Computed values

formula & theory & r(Si···Br) of the scissile bond in the transition structure [Å] & transition-state imaginary-mode wavenumber with immobile slab atoms, sign dropped [cm⁻¹] & net QTAIM charge on the adsorbate in the transition state [e] & ZPVE correction to the forward barrier height [eV] \\
\hline
SiBr$_2$CH$_3$(a) → SiBrCH$_3$(a) + Br(a) on the Si-terminated (110) face of Mo$_3$Si & rev-vdW-DF2 & 3.23 & 82 & -0.49 & -0.02 \\
bond scission in SiBr$_3$* yielding SiBr$_2$* + Br* on Si-terminated TiSi(210) (axes chosen so that b < c < a) & rev-vdW-DF2 & 3.01 & 74 & -0.84 & -0.01 \\